{"compound": "Tl2HSBr", "space_group": "P2_1/m", "system": "uniaxial [100] strain of +2%", "method": "r²SCAN", "lattice constant a [Å]": 6.744, "lattice constant b [Å]": 4.628, "lattice constant c [Å]": 9.436, "density [g/cm³]": 6.318, "mean distance to the nearest neighbour [Å]": 2.397, "shortest distance from Tl to its first shell of neighbours [Å]": 3.087}
{"compound": "KTlCu4Nb2S8", "space_group": "Pm", "system": "-2% equibiaxial strain in (100)", "method": "r²SCAN", "lattice constant a [Å]": 5.537, "lattice constant b [Å]": 7.279, "lattice constant c [Å]": 9.362, "density [g/cm³]": 4.286, "mean distance to the nearest neighbour [Å]": 2.422, "shortest distance from Nb to its first shell of neighbours [Å]": 2.280}
{"compound": "CdAlAsSe", "space_group": "R3m", "method": "r²SCAN", "lattice constant a [Å]": 4.120, "lattice constant c [Å]": 20.74, "density [g/cm³]": 4.793, "mean distance to the nearest neighbour [Å]": 2.482}
{"compound": "MgCdZn3O5", "space_group": "R3m", "method": "HSE", "lattice constant a [Å]": 3.285, "lattice constant c [Å]": 40.79, "density [g/cm³]": 5.395, "mean distance to the nearest neighbour [Å]": 1.986}
{"compound": "Zr2TaNbGe2", "space_group": "Immm", "system": "+3% equibiaxial strain in (001)", "method": "r²SCAN", "lattice constant a [Å]": 3.958, "lattice constant b [Å]": 4.012, "lattice constant c [Å]": 14.69, "density [g/cm³]": 8.563, "mean distance to the nearest neighbour [Å]": 2.807, "shortest distance from Nb to its first shell of neighbours [Å]": 2.817}
{"compound": "NaZnBN2", "space_group": "I-4m2", "method": "r²SCAN", "lattice constant a [Å]": 3.960, "lattice constant c [Å]": 9.005, "density [g/cm³]": 2.992, "mean distance to the nearest neighbour [Å]": 1.675, "mean distance from Zn to its 4 nearest neighbours [Å]": 2.180}
{"compound": "KLi2LaAs2", "space_group": "C2/m", "method": "HSE", "lattice constant a [Å]": 7.700, "lattice constant b [Å]": 4.447, "lattice constant c [Å]": 8.663, "density [g/cm³]": 3.826, "mean distance to the nearest neighbour [Å]": 2.812, "mean distance from La to its 12 nearest neighbours [Å]": 3.233}
{"compound": "In4BAs2PSb2", "space_group": "Cm", "system": "-2.4% equibiaxial strain in (001)", "method": "r²SCAN", "lattice constant a [Å]": 13.71, "lattice constant b [Å]": 4.103, "lattice constant c [Å]": 10.38, "density [g/cm³]": 5.710, "mean distance to the nearest neighbour [Å]": 2.419, "shortest distance from In to its first shell of neighbours [Å]": 2.528}